DFT results

[rev-vdW-DF2] bare Cu(100) surface, ordered monolayer of the carboxylic acid C12H25NO2 (R-COOH → RCOO* + ½ H2, R = 11-aminoundecyl), surface density 3.94 molecules per nm², 1 in each cell (remark: this kind of calculation missed its lab check): monolayer thickness (top atom of the uncoated surface to top atom of the molecules, excluding H) = 12.5 angstrom
[rev-vdW-DF2] bare rutile GeO2(110), ordered monolayer of the sulfonic acid C10H5F17O3S (R-SO3H → RSO3* + H*, R = 1H,1H,2H,2H-perfluorodecyl, H* on a surface anion), 3.74 molecules per nm², 2 per cell (remark: this kind of calculation missed its lab check; sensitive to the slab's thickness): monolayer thickness (top atom of the uncoated surface to top atom of the molecules, excluding H) = 15.0 angstrom
[rev-vdW-DF2] bare Al(111) surface, ordered monolayer of the amine C18H39N (R-NH2 → RNH2*, R = octadecyl), surface density 4.84 molecules per nm², 1 in each cell (remark: this kind of calculation missed its lab check): monolayer thickness (top atom of the uncoated surface to top atom of the molecules, excluding H) = 21.5 angstrom
[rev-vdW-DF2] bare Au(111) surface, ordered monolayer of the amine C10H6F17N (R-NH2 → RNH2*, R = 1H,1H,2H,2H-perfluorodecyl), surface density 2.29 molecules per nm², 1 in each cell (remark: this kind of calculation missed its lab check; without the herringbone reconstruction): monolayer thickness (top atom of the uncoated surface to top atom of the molecules, excluding H) = 10.4 angstrom
[rev-vdW-DF2] clean RuAl(110), ordered monolayer of the carboxylic acid C12H22O2 (R-COOH → RCOO* + ½ H2, R = undec-10-enyl), surface density 5.32 molecules per nm², 2 in each cell (remark: this kind of calculation missed its lab check; r2SCAN+rVV10's magnetism here may be an artefact): monolayer thickness (top atom of the uncoated surface to top atom of the molecules, excluding H) = 15.1 angstrom
[rev-vdW-DF2] bare NiAl(110), ordered monolayer of the phosphonic acid C4H11O3P (R-PO(OH)2 → RPO3H* + ½ H2, R = butyl), 3.46 molecules per nm², 2 per cell (remark: this kind of calculation missed its lab check): monolayer thickness (top atom of the uncoated surface to top atom of the molecules, excluding H) = 6.9 angstrom
[rev-vdW-DF2] clean β-Ga2O3(010) slab, ordered monolayer of the phosphonic acid C8H19O3P (R-PO(OH)2 → RPO3H* + H*, R = octyl, H* on a surface anion), surface density 2.91 molecules per nm², 2 in each cell (remark: this kind of calculation missed its lab check; protons moved, so the layer isn't quite the equation's product; includes a rearrangement of the surface): monolayer thickness (top atom of the uncoated surface to top atom of the molecules, excluding H) = 7.8 angstrom
[rev-vdW-DF2] bare Rh(111) surface, ordered monolayer of the carboxylic acid C13H10O2 (R-COOH → RCOO* + ½ H2, R = biphenyl-4-yl), surface density 4.6 molecules per nm², 2 in each cell (remark: this kind of calculation missed its lab check): monolayer thickness (top atom of the uncoated surface to top atom of the molecules, excluding H) = 11.3 angstrom